{"compound": "ordered Cd0.75Zn0.25S0.25Se0.75", "space_group": "Pm, #6", "system": "neutral Zn vacancy, vs. pure elements, 32 atoms/cell", "method": "PET-OMAD-S (machine-learned potential)", "E_f [eV]": 3.19}
{"compound": "Sr6AuN", "space_group": "C2/m, #12", "system": "neutral Sr self-interstitial, vs. pure elements, 32 atoms/cell", "method": "r²SCAN", "E_f [eV]": 1.67}
{"compound": "Au4In3Sb", "space_group": "I4/mmm, #139", "system": "neutral Au vacancy (next to 4 In and 2 Sb), vs. pure elements, 32 atoms/cell", "method": "GGA-PBEsol", "E_f [eV]": 0.46}
{"compound": "Fe2Pt5Pd5", "space_group": "C2/m", "system": "neutral Pt-on-Pd antisite (next to 2 Fe, 5 Pd and 5 Pt), 36-atom cell, from the pure elements", "method": "PET-OMat-S (machine-learned potential)", "E_f [eV]": -0.09}
{"compound": "Sc4InGeC2", "space_group": "P-6m2, #187", "system": "neutral Ge-on-C antisite, vs. pure elements, 32 atoms/cell", "method": "r²SCAN", "E_f [eV]": 2.47}
{"compound": "BaPbHgO2Br2", "space_group": "Cm, #8", "system": "neutral O vacancy (4-fold site), vs. pure elements, 28 atoms/cell", "method": "r²SCAN", "E_f [eV]": 2.64}
{"compound": "Pb4SnS4Se", "space_group": "Cm, #8", "system": "neutral S self-interstitial, vs. pure elements, 30 atoms/cell", "method": "r²SCAN", "E_f [eV]": 1.30}
{"compound": "Ag4Al3", "space_group": "R3m, #160", "system": "neutral Ag-on-Al antisite (site 2 of 3), supercell of 28 atoms, under aluminum-rich conditions", "method": "SevenNet-l3i5 (machine-learned potential)", "E_f [eV]": 0.03}